Simulation summary

At the PBEsol on HSE06 geometries level, F on N's site next to Li on Ga's site in wurtzite GaN (P63mc) (charge +1, spin 1/2, about Cs symmetry, nucleus: Ga with 4 N at 1.93 to 1.94 Å, 1.94 Å from the atom with the most spin) shows a quadrupole coupling eQVzz/h of ⁶⁹Ga of 4.92 MHz and a net spin on the atom (in its Voronoi cell) of 0.001 electrons.